According to DFT-HSE06, neutral Cu_S (next to 2 Cu, 1 Ga and 1 Mn) in CuMnGaS3 (P1, no. 1) (cell size N_atoms = 36) has a calculated energy separation between the highest filled and lowest empty states of 0.869 eV, a total spin magnetic moment of the cell of 1 Bohr magnetons and a maximum atom-resolved spin moment of 4.298 Bohr magnetons. At the r²SCANh level, FeB4O7 (Cmcm, no. 63) shows a calculated energy separation between the highest filled and lowest empty states of 2.626 eV and a maximum atom-resolved spin moment of 3.547 Bohr magnetons. According to DFT (LDA), P_S (site 6 of 6) in Cd4Hg3S6Se (P1, no. 1) (1 out of 12) has a calculated energy separation between the highest filled and lowest empty states of 0.000 eV. At the DFT-PBEsol level, Si_P (site 2 of 3) in In3Ga4P3As4 (Cm, no. 8) (1 out of 9) shows a calculated energy separation between the highest filled and lowest empty states of 0.000 eV. At the DFT-PBEsol level, Au_Pt in PtCuPS2 (Cmc21, no. 36) (1 out of 6) shows a calculated energy separation between the highest filled and lowest empty states of 0.000 eV. According to DFT-HSE06, Sn5Ge2Si5 (P1, no. 1) has a calculated energy separation between the highest filled and lowest empty states of 0.034 eV. At the PBEsol0 level, B_Ge in CaGeTe2 (Pm, no. 6) (1 out of 8) shows a calculated energy separation between the highest filled and lowest empty states of 0.936 eV, a total spin magnetic moment of the cell of 1 Bohr magnetons and a maximum atom-resolved spin moment of 0.399 Bohr magnetons. At the DFT-r2SCAN level, Si_O (site 1 of 2) in Ta2VO6 (P42/mnm, no. 136) (1 out of 24) (remark: not the ground state) shows a calculated energy separation between the highest filled and lowest empty states of 0.194 eV. According to DFT-PBEsol, neutral v_P (site 4 of 8) in ordered In0.375Ga0.25Al0.375P (Pm, no. 6) (cell size N_atoms = 32) has a calculated energy separation between the highest filled and lowest empty states of 0.000 eV. At the MS1 level, Mn2CoAl (F-43m, no. 216) shows a calculated energy separation between the highest filled and lowest empty states of 0.000 eV. According to DFT (LDA), InGa2As3 (Pmm2, no. 25) has a calculated energy separation between the highest filled and lowest empty states of 0.037 eV. According to rev-vdW-DF2, Si_Ga (site 3 of 8) in ordered GaSe0.625S0.375 (P3m1, no. 156) (x_Si = 4.17%) has a calculated energy separation between the highest filled and lowest empty states of 0.000 eV.